Simulation summary

## V8N [P4_2/mnm, tetragonal]
r2SCAN results
absorption cross section per particle volume (C_abs/V) for a small sphere immersed in water, 400 to 700 nm: 10 μm²/μm³
absorption cross section per particle volume (C_abs/V) for a small sphere immersed in water, 700 to 1350 nm: 4.2 μm²/μm³

## ZrTiN [Pmmn, orthorhombic]
r2SCAN results
absorption cross section per particle volume (C_abs/V) for a small sphere immersed in water, 400 to 700 nm: 17 μm²/μm³
absorption cross section per particle volume (C_abs/V) for a small sphere immersed in water, 700 to 1350 nm: 5.5 μm²/μm³